First-principles data

[HSE06@PBE] Al₂MoO₆ (No. 162): calculated E_g = 3.38 eV